First-principles data

[DFT (r2SCAN)] full-Heusler YPd₂Sn: formation energy = -0.90 eV/atom